Calculated properties

Formula  Symmetry  Method  Remark  E_form [eV per atom]
Cr₂PbLiF₉  C2/c, No. 15  PBE+U  -  -2.99
TaZr₂C₃  P-3m1, No. 164  DFT-LDA  -  -0.90
NiPtRu₂  P3m1, No. 156  SCAN  doubtful: it includes the strain energy of another functional's geometry  0.05
stannite-type SnHgCu₂S₄  -  DFT (PBEsol)  -  -0.33